First-principles data

We ran r²SCAN on HfZrN2 (P63/mmc) and found that its volume is 11.9 Å³/atom.
We ran r²SCAN on Ti5ZnGa2 (I4/mcm) and found that its volume is 16.1 Å³/atom.
We ran r²SCAN+U on GdFeF6 (R-3) and found that its volume is 15.9 Å³/atom.
We ran r²SCAN+U on MnVO4 (I4_1md) and found that its volume is 9.6 Å³/atom.
When La2CoMnO6 (C2/m) is calculated with r²SCAN, the volume is 11.7 Å³/atom.
When LiEuHfF7 (Cmcm) is calculated with r²SCAN, the volume is 12.9 Å³/atom.
We ran r²SCAN+rVV10 on Mn2SCl2 (P-3m1) and found that its volume is 20.3 Å³/atom.
We ran r²SCAN+U+rVV10 on Sr3VO5 (P4/mmm) and found that its volume is 14.0 Å³/atom.